Cu2SnV3(PO4)6 (P1) was studied in r2SCAN+U, where its field gradient Vzz (Sn) equals 0.64 ×10²¹ V/m² and its field gradient's asymmetry (Sn) equals 0.97.
Within r2SCAN+rVV10, C4H2CdN2O2 (C2/c) is found to have a field gradient Vzz (Cd) of -10.3 ×10²¹ V/m² and a field gradient's asymmetry (Cd) of 0.39.
Within r2SCAN, Ba8RhIn2 (C2/m) is found to have a field gradient Vzz (Rh) of -4.58 ×10²¹ V/m², a field gradient's asymmetry (Rh) of 0.13, a field gradient Vzz (In) of 8.58 ×10²¹ V/m², a field gradient's asymmetry (In) of 0.26, a quadrupole coupling size (In) of 160 MHz and a highest NQR line (In) of 26.5 MHz.
Mg6PdGa2 (P-62m) was studied in r2SCAN, where its field gradient Vzz (Pd) equals 0.38 ×10²¹ V/m², its field gradient's asymmetry (Pd) equals 0.00, its quadrupole coupling size (Pd) equals 6.10 MHz, its highest NQR line (Pd) equals 1.83 MHz, its field gradient Vzz (Ga) equals 7.90 ×10²¹ V/m² and its field gradient's asymmetry (Ga) equals 0.00.
PtSe2F (P-1) was studied in r2SCAN+rVV10, where its field gradient Vzz (F) equals 22.3 ×10²¹ V/m² and its field gradient's asymmetry (F) equals 0.05.
Ag2Au6Ga (Immm) was studied in r2SCAN, where its field gradient Vzz (Ag) equals -7.37 ×10²¹ V/m², its field gradient's asymmetry (Ag) equals 0.44, its field gradient Vzz (Ga) equals 7.61 ×10²¹ V/m², its field gradient's asymmetry (Ga) equals 0.29, its quadrupole coupling size (Ga) equals 31.5 MHz and its highest NQR line (Ga) equals 16.0 MHz.
Within r2SCAN, Sc2VGaC (P4/mmm) is found to have a field gradient Vzz (C) of -1.59 ×10²¹ V/m² and a field gradient's asymmetry (C) of 0.00.
Within r2SCAN, SrRuF5 (C2/c) is found to have a field gradient Vzz (Sr) of -2.14 ×10²¹ V/m², a field gradient's asymmetry (Sr) of 0.04, a quadrupole coupling size (Sr) of 15.8 MHz, a highest NQR line (Sr) of 2.63 MHz, a field gradient Vzz (Ru) of -16.6 ×10²¹ V/m² and a field gradient's asymmetry (Ru) of 0.68.
C2H2KN9 (P21/c) was studied in r2SCAN+rVV10, where its field gradient Vzz (K) equals 1.30 ×10²¹ V/m², its field gradient's asymmetry (K) equals 0.35, its quadrupole coupling size (K) equals 1.89 MHz and its highest NQR line (K) equals 0.966 MHz.
Within r2SCAN+rVV10, CsPmCdSe3 (Cmcm) is found to have a field gradient Vzz (Cs) of 4.05 ×10²¹ V/m², a field gradient's asymmetry (Cs) of 0.20, a quadrupole coupling size (Cs) of 0.336 MHz, a highest NQR line (Cs) of 0.072 MHz, a field gradient Vzz (Cd) of -7.26 ×10²¹ V/m² and a field gradient's asymmetry (Cd) of 0.06.
Within r2SCAN, CaAgAu2Al2 (P-3m1) is found to have a field gradient Vzz (Ca) of -0.65 ×10²¹ V/m², a field gradient's asymmetry (Ca) of 0.00, a quadrupole coupling size (Ca) of 0.639 MHz, a highest NQR line (Ca) of 0.137 MHz, a field gradient Vzz (Ag) of 2.24 ×10²¹ V/m² and a field gradient's asymmetry (Ag) of 0.00.
Within r2SCAN, Zr6AlTe2 (P-62m) is found to have a field gradient Vzz (Al) of -2.42 ×10²¹ V/m², a field gradient's asymmetry (Al) of 0.00, a quadrupole coupling size (Al) of 8.59 MHz, a highest NQR line (Al) of 2.58 MHz, a field gradient Vzz (Te) of 0.40 ×10²¹ V/m² and a field gradient's asymmetry (Te) of 0.00.
Within r2SCAN+rVV10, C9H12ClN (P-1) is found to have a field gradient Vzz (N) of -2.34 ×10²¹ V/m², a field gradient's asymmetry (N) of 0.15, a quadrupole coupling size (N) of 1.16 MHz, a highest NQR line (N) of 0.911 MHz, a field gradient Vzz (Cl) of -0.89 ×10²¹ V/m² and a field gradient's asymmetry (Cl) of 0.87.
Ba2ZnBiSb (Cmc21) was studied in r2SCAN+rVV10, where its field gradient Vzz (Zn) equals -1.59 ×10²¹ V/m², its field gradient's asymmetry (Zn) equals 0.58, its quadrupole coupling size (Zn) equals 4.70 MHz, its highest NQR line (Zn) equals 1.33 MHz, its field gradient Vzz (Bi) equals -40.5 ×10²¹ V/m² and its field gradient's asymmetry (Bi) equals 0.76.
Within r2SCAN, Mg2Ir2In (P4/mbm) is found to have a field gradient Vzz (Mg) of 2.25 ×10²¹ V/m², a field gradient's asymmetry (Mg) of 0.53, a quadrupole coupling size (Mg) of 10.8 MHz, a highest NQR line (Mg) of 3.09 MHz, a field gradient Vzz (In) of 31.1 ×10²¹ V/m² and a field gradient's asymmetry (In) of 0.00.
Y2ScCu6 (P6/mmm) was studied in r2SCAN, where its field gradient Vzz (Y) equals -2.16 ×10²¹ V/m², its field gradient's asymmetry (Y) equals 0.00, its field gradient Vzz (Sc) equals -2.01 ×10²¹ V/m², its field gradient's asymmetry (Sc) equals 0.00, its quadrupole coupling size (Sc) equals 10.7 MHz and its highest NQR line (Sc) equals 2.29 MHz.
Na2CeCdSe4 (P2/m) was studied in r2SCAN+rVV10, where its field gradient Vzz (Ce) equals 4.68 ×10²¹ V/m², its field gradient's asymmetry (Ce) equals 0.77, its field gradient Vzz (Cd) equals 4.28 ×10²¹ V/m² and its field gradient's asymmetry (Cd) equals 0.38.
Within r2SCAN+rVV10, Cs2PdBr4 (P4/mmm) is found to have a field gradient Vzz (Cs) of 4.05 ×10²¹ V/m², a field gradient's asymmetry (Cs) of 0.89, a quadrupole coupling size (Cs) of 0.336 MHz, a highest NQR line (Cs) of 0.066 MHz, a field gradient Vzz (Br) of 37.5 ×10²¹ V/m² and a field gradient's asymmetry (Br) of 0.20.
Rb2NaZnF6 (Fm-3m) was studied in r2SCAN, where its field gradient Vzz (Rb) equals 0.00 ×10²¹ V/m², its field gradient Vzz (Na) equals 0.00 ×10²¹ V/m², its field gradient Vzz (Zn) equals 0.00 ×10²¹ V/m², its field gradient Vzz (F) equals 12.8 ×10²¹ V/m² and its field gradient's asymmetry (F) equals 0.00.
Within r2SCAN+U, LaCrO3 (Pm-3m) is found to have a field gradient Vzz (La) of 0.00 ×10²¹ V/m², a field gradient Vzz (Cr) of 0.00 ×10²¹ V/m², a field gradient Vzz (O) of 3.36 ×10²¹ V/m², a field gradient's asymmetry (O) of 0.00, a quadrupole coupling size (O) of 2.08 MHz and a highest NQR line (O) of 0.623 MHz.
Cs5ReO6 (C2/m) was studied in r2SCAN, where its field gradient Vzz (Re) equals 4.04 ×10²¹ V/m², its field gradient's asymmetry (Re) equals 0.24, its quadrupole coupling size (Re) equals 189 MHz and its highest NQR line (Re) equals 56.2 MHz.
Sr2Pd4InGe3 (P-4m2) was studied in r2SCAN, where its field gradient Vzz (Sr) equals 1.63 ×10²¹ V/m², its field gradient's asymmetry (Sr) equals 0.54, its quadrupole coupling size (Sr) equals 12.1 MHz, its highest NQR line (Sr) equals 1.96 MHz, its field gradient Vzz (In) equals -6.74 ×10²¹ V/m² and its field gradient's asymmetry (In) equals 0.00.
Within r2SCAN+rVV10, BaSn5Te6 (C2/m) is found to have a field gradient Vzz (Ba) of -1.05 ×10²¹ V/m², a field gradient's asymmetry (Ba) of 0.11, a quadrupole coupling size (Ba) of 6.01 MHz and a highest NQR line (Ba) of 3.01 MHz.
La2PdPt6B (R-3m) was studied in r2SCAN, where its field gradient Vzz (La) equals 6.33 ×10²¹ V/m², its field gradient's asymmetry (La) equals 0.00, its quadrupole coupling size (La) equals 31.6 MHz, its highest NQR line (La) equals 6.76 MHz, its field gradient Vzz (Pd) equals -11.5 ×10²¹ V/m² and its field gradient's asymmetry (Pd) equals 0.00.